PBE run on IrCo2Ni in P21/m (remark: doubtful: it includes the strain energy of another functional's geometry) finished: formation energy = 0.05 eV/atom
PBE run on ordered Cd0.5Hg0.5S in P3m1, uniaxially strained by -2% along [0001] finished: calculated min. direct gap = 0.416 eV